Within MACE-MPA-0 (machine-learned potential), tetragonal MnLa2C2 (I4/mmm, no. 139) (remark: without LO-TO splitting) is found to have a highest zone-center phonon of 567 cm-1.
Within r2SCAN+D3(BJ), C18H10Br2N2O4 (P21/c) (at 2 GPa) (remark: doubtful: the cell's symmetry or starting geometry may have kept it from a lower structure; without LO-TO splitting) is found to have a highest zone-center phonon of 3253 cm-1.
cubic Ag2CuSn (Fm-3m, no. 225) was studied in PBEsol (remark: without LO-TO splitting), where its highest zone-center phonon equals 147 cm-1.
Within MACE-MPA-0 (machine-learned potential), TiAu8 (I4/mmm) (remark: without LO-TO splitting) is found to have a highest zone-center phonon of 171 cm-1.
Al2TaNbO8 (P2) was studied in MACE-MPA-0+D3(BJ) (machine-learned potential) (remark: without LO-TO splitting), where its highest zone-center phonon equals 812 cm-1.
UHg2 (P6/mmm) was studied in PET-OMat-S (machine-learned potential) (remark: without LO-TO splitting), where its highest zone-center phonon equals 112 cm-1.
Within SG4, monoclinic K2SiS3 (C2/m, no. 12) (remark: without LO-TO splitting) is found to have a highest zone-center phonon of 580 cm-1.
Within HSE06, tetragonal LaAu2Cu2 (I4/mmm, no. 139) (remark: without LO-TO splitting) is found to have a highest zone-center phonon of 164 cm-1.
Within PBEsol, Hf6MoCu (Pmmm) (remark: without LO-TO splitting) is found to have a highest zone-center phonon of 173 cm-1.
Within PET-OMat-S (machine-learned potential), rhombohedral CaAl2As2 (R-3m, no. 166) (remark: without LO-TO splitting) is found to have a highest zone-center phonon of 415 cm-1.
hexagonal Ba2Cu2PAs (P-6m2, no. 187) was studied in PET-MAD-S 1.6 (machine-learned potential) (remark: without LO-TO splitting), where its highest zone-center phonon equals 201 cm-1.
rhombohedral SrMgS2O8 (R-3, no. 148) was studied in SevenNet-l3i5 (machine-learned potential) (remark: without LO-TO splitting), where its highest zone-center phonon equals 1106 cm-1.
orthorhombic Au4InSb3 (Cmmm, no. 65) was studied in PBEsol (remark: without LO-TO splitting), where its highest zone-center phonon equals 139 cm-1.
Au6NiBi (P4/mmm) was studied in HSE03 (remark: without LO-TO splitting), where its highest zone-center phonon equals 153 cm-1.
Within MACE-MPA-0 (machine-learned potential), monoclinic TaW2Ti4V2 (C2/m, no. 12) (remark: without LO-TO splitting) is found to have a highest zone-center phonon of 241 cm-1.
monoclinic Ru2Ta2C3 (C2/m, no. 12) was studied in PBEsol (remark: without LO-TO splitting), where its highest zone-center phonon equals 720 cm-1.